Calculated properties

MgZn2Ga (Cmcm) by r2SCAN meta-GGA → formation energy per atom -0.1 eV per atom
Nd₅Ce₃N₈ (R3̄m) by r2SCAN meta-GGA → formation energy per atom -1.6 eV per atom
AgIr₃Sc₄ (R3̄m) by r2SCAN meta-GGA → formation energy per atom -0.9 eV per atom
Ba2CaCr2O6 (I4/mmm) by r²SCAN+U → formation energy per atom -2.7 eV per atom
Sr₆P₂NS (P2₁/c) by r²SCAN+rVV10 → formation energy per atom -1.3 eV per atom
Ba2AgAuP2 (P-6m2) by r²SCAN+rVV10 → formation energy per atom -1.0 eV per atom
Sr2In3Sn (Cm) by r2SCAN meta-GGA → formation energy per atom -0.6 eV per atom
TiCuAl2 (P4/mmm) by r2SCAN meta-GGA → formation energy per atom -0.4 eV per atom
PtAgF₆ (C2/c) by r2SCAN meta-GGA → formation energy per atom -1.5 eV per atom
Al₉Fe₂Ca (P6/mmm) by r2SCAN meta-GGA → formation energy per atom -0.2 eV per atom
NaBaYB₂O₆ (R3̄) by r2SCAN meta-GGA → formation energy per atom -3.0 eV per atom
MgRhGe (I4/mmm) by r2SCAN meta-GGA → formation energy per atom -0.6 eV per atom
Na₄Ge₂Te₅ (P1̄) by r²SCAN+rVV10 → formation energy per atom -0.7 eV per atom
La2Au3ZnSn4 (P-4m2) by r2SCAN meta-GGA → formation energy per atom -0.6 eV per atom
ZnAu₃Mn₂ (Cmmm) by r2SCAN meta-GGA → formation energy per atom -0.3 eV per atom
Zn₈Ir₂Rh (Immm) by r2SCAN meta-GGA → formation energy per atom -0.3 eV per atom